Calculated properties

When the (11-20) facet of PbSnSeTe [#160] (6.6 Å film) is calculated with DFT-r2SCAN, the VBM depth below vacuum is 4.6 eV. We ran DFT-PBE on SnSi3C2Ge2 [#6] and found that its calculated VBM–CBM gap is 0.0 eV. We ran DFT-HSE06 on Sc3Al2GaN6 [#12] and found that its calculated VBM–CBM gap is 1.9 eV. We ran DFT-PBEsol on the (100) facet of V3B4 [#71] (7.4 Å film) and found that its density of electronic states g(E) within roughly 0.2 eV on either side of the Fermi level is 0.437 states/eV per atom. When a neutral Ni vacancy defect in pyrite-type nickel diarsenide (24-atom cell) is calculated with DFT-PBE, the density of electronic states g(E) within roughly 0.4 eV on either side of the Fermi level is 0.432 states/eV per atom. We ran HSE06@PBE on InBN2 [#115] and found that its calculated VBM–CBM gap is 1.9 eV. When Li4Ag2PbBi [#160] is calculated with PET-OMAD-S (machine-learned potential), the bulk modulus K is 44 GPa. When the (11-20) facet of Ga2AlPSb2 [#156] (6.3 Å film) is calculated with DFT-PBEsol (remark: doubtful: the gap is so narrow that the bands may be crossed or inverted), the calculated VBM–CBM gap is 0.1 eV. When the (100) facet of TaMo2 [#69] (9.5 Å film) is calculated with optB86b-vdW, the electron work function is 4.2 eV. When Te replacing P (next to 1 Ga and 3 In) in In2GaAlP4 [#160] (25% Te) is calculated with PBE+D3, the calculated energy of the lowest unoccupied state relative to the highest occupied state is 0.000 eV. We ran DFT (LDA) on the (100) facet of PtNiSi2 [#31] (3.5 Å film) and found that its mean NN distance is 2.344 Å, its slab thickness between the outermost nuclei is 2.594 Å and its minimum distance between any two atoms is 2.344 Å. When the (11-20) facet of rhombohedral bismuth [#166] (9.1 Å film) is calculated with AM05 (remark: doubtful), the density of electronic states g(E) within roughly 0.2 eV on either side of the Fermi level is 0.256 states/eV per atom. When a nanosheet of MgSn3O4 [#107] (1 layer) is calculated with rev-vdW-DF2 (remark: doubtful), the E_vac − E_CBM is 2.9 eV. We ran r2SCAN+SOC on P replacing S in PaSO [#216] (1 in 8) and found that its density of electronic states g(E) within roughly 0.4 eV on either side of the Fermi level is 1.071 states/eV per atom. When GeSb2S2Te2 [#160] is calculated with rev-vdW-DF2, the formation energy per atom is -0.2 eV/atom. When Bi4O4TeSe [Cmmm] is calculated with rev-vdW-DF2 (remark: doubtful: it includes the strain energy of another functional's geometry), the mixing energy relative to Bi2O2Se and Bi2O2Te in the I4/mmm structure is 8.137 meV per atom. We ran DFT-HSE06 on neutral O at an interstitial site in InGa2Al3As6 [#1] (24-atom cell) and found that its calculated maximum bandgap in the neighbourhood of the Fermi energy is 1.537 eV and its calculated energy of the lowest unoccupied state relative to the highest occupied state is 1.537 eV. We ran PET-OMat-S (machine-learned potential) on ordered GaTe0.5Se0.5 [#166] (remark: without LO-TO splitting) and found that its maximum zone-center phonon frequency (no LO-TO splitting) is 149 1/cm. When Zr2Sn3Se10 [#12] is calculated with DFT (LDA), the density of electronic states g(E) within roughly 0.4 eV on either side of the Fermi level is 0.226 states/eV per atom. We ran MACE-MPA-0 (machine-learned potential) on TaV [#65] and found that its formation energy per atom is 0.1 eV/atom. When a nanosheet of molybdenum diselenide (MoSe2) is calculated with optB88-vdW, the VBM depth below vacuum is 5.6 eV. When the (110) facet of ordered Cs0.5Rb0.5Cl [#123] (6.7 Å film) is calculated with PBE+D3(BJ), the VBM depth below vacuum is 5.7 eV. We ran PET-MAD-S 1.6 (machine-learned potential) on Hf2NbWO8 [P1] and found that its bulk modulus K is 216 GPa. We ran PET-OMAD-S (machine-learned potential) on the (11-20) surface of Ga2AlP3 [P3m1] (5.8 Å film) and found that its γ_surf is 1.0 J m⁻². When MnFeB2 [Pmn21] is calculated with DFT-PBEsol, the bulk modulus K is 300 GPa. We ran DFT-PBE on the (001) facet of rock-salt hafnium nitride [#225] (9.1 Å film) and found that its density of electronic states g(E) within roughly 0.2 eV on either side of the Fermi level is 0.459 states/eV per atom. When Cd replacing In in a sheet of ordered In0.5Ga0.5Se (1 in 9) is calculated with DFT-PBEsol, the ΔE_sub is 1.1 eV. When a nanosheet of BiSb3SeTe5 [#8] (1 layer) is calculated with r2SCAN+rVV10, the VBM depth below vacuum is 5.1 eV. When Ga2CO [P3m1] is calculated with DFT-r2SCAN, the density of electronic states g(E) within roughly 0.2 eV on either side of the Fermi level is 0.112 states/eV per atom. We ran DFT-PBEsol on a neutral Ni-on-Fe antisite in MnFeNi6 [#225] (32-atom cell) and found that its density of electronic states g(E) within roughly 0.4 eV on either side of the Fermi level is 0.970 states/eV per atom, its spin polarization near the Fermi level is -32.99 %, its net magnetic moment of the simulation cell (spin only) is 37.23 μ_B and its highest spin magnetic moment among all atomic sites is 3.073 μ_B. We ran SevenNet-0 (machine-learned potential) on the (11-20) facet of Nb2CO [#187] (9.0 Å film) and found that its γ_surf is 1.6 J m⁻². We ran SevenNet-0 (machine-learned potential) on the (110) facet of Li2ClF [#123] (21.2 Å film) and found that its γ_surf is -0.3 J m⁻².